Computed values

## MoW2Ge3Si3 [Amm2, no. 38]
r2SCAN+rVV10 results
density of states within about 0.4 eV of the Fermi level: 0.147 states/eV per atom
energy of mixing from WGeSi and MoGeSi in the Fmm2 structure: -1.530 meV/atom

## Ga7P3AsSb3 [Cm]
PBEsol0 results
computed widest gap near the Fermi level: 0.645 eV
computed gap between filled and empty levels: 0.645 eV

## Ga3Al3NAs5 [Pm, no. 6], neutral N on the Ga site (site 1 of 3), 24-atom simulation cell, with respect to the elemental phases
DFT-HSE06 results
remark: doubtful: it includes the strain energy of another functional's geometry
formation energy: 4.65 eV

## MgZr5ScSn [Amm2]
AM05 results
remark: doubtful: it includes the strain energy of another functional's geometry
formation energy: -0.19 eV/atom

## HfZr2CN2 [I4/mmm, no. 139]
DFT (LDA) results
density of states within about 0.2 eV of the Fermi level: 0.268 states/eV per atom

## SrPdIn [P-6m2], neutral Sr vacancy, 36-atom cell
DFT-r2SCAN results
density of states within about 0.4 eV of the Fermi level: 0.588 states/eV per atom

## ScAu5, (010)-oriented slab, around 8 angstroms thick, outermost gold swapped out for platinum
DFT-r2SCAN results
work function: 4.92 eV

## LaRh3 [C2/m, no. 12]
DFT-r2SCAN results
lattice constant a: 9.223 Å
lattice constant b: 5.312 Å
lattice constant c: 9.366 Å

## Cu2HfS2Se [C2/m, no. 12]
DFT-HSE06 results
shortest distance between two atoms: 2.285 Å

## Co7Ni5 [Pmm2, no. 25], neutral vacancy on the Co sublattice (site 5 of 5), 36-atom host supercell, Co-rich regime
AM05 results
remark: doubtful: it includes the strain energy of another functional's geometry
formation energy: 2.49 eV

## La2ScGe2 (1 0 0) surface [P4/mbm, no. 127], film thickness 14.9 Å
DFT-r2SCAN results
density of states within about 0.2 eV of the Fermi level: 0.734 states/eV per atom

## Ga3As2Sb (10-10) surface [P31m, no. 157], film thickness 18.5 Å
DFT-PBEsol results
surface energy: 0.52 J/m2

## Ni4Zn (1 0 0) surface [I4/m, no. 87], film thickness 8.3 Å
DFT-r2SCAN results
work function: 4.41 eV

## Mg2HgZn3Te6 [P3m1]
DFT (LDA) results
computed widest gap near the Fermi level: 0.419 eV
computed gap between filled and empty levels: 0.419 eV

## In2Ga5P2As5 [P1], Cd substituting for In (next to 4 As), 1 in 4
PET-MAD-S 1.6+D3(BJ) (machine-learned potential) results
substitution energy: 0.69 eV

## Ba3Sr2Al5Sn [P-6m2], neutral Ba-on-Sr antisite, 33-atom cell
DFT-r2SCAN results
density of states within about 0.4 eV of the Fermi level: 0.403 states/eV per atom

## double perovskite Ba2YSbO6 [Fm-3m, no. 225], substitutional Er on the Y site, 1/4 substitution
r2SCAN+SOC results
net spin moment of the cell: 2.951 μB
largest spin moment on one atom: 2.839 μB
largest orbital moment on one atom, in size: 2.777 μB

## Ti2Ge (1 0 0) surface [P4/nmm, no. 129], film thickness 11.0 Å
DFT-PBEsol results
surface energy: 2.26 J/m2

## LaY3Po4 [Pm-3m, no. 221]
DFT-r2SCAN results
lattice constant a: 6.425 Å

## Cu3P2O8 [R3, no. 146]
DFT-r2SCAN results
remark: not the ground state
lattice constant a: 7.553 Å
lattice constant c: 9.343 Å

## CdHg6SeTeS5 [Cm, no. 8]
PET-OMat-S+D3(BJ) (machine-learned potential) results
formation energy: -0.23 eV/atom

## Ta3WS6Te2 [P1, no. 1]
HSE06+D3(BJ) results
density of states within about 0.4 eV of the Fermi level: 0.387 states/eV per atom

## PbCO2Cl [C2/m], (110) surface, 4.1 Å film
DFT (LDA) results
ionization potential: 7.10 eV

## RuPtO4 [I41md, no. 109], neutral vacancy on the Pt sublattice, 24-atom simulation cell, with respect to the elemental phases
r2SCAN+D3(BJ) results
formation energy: 3.35 eV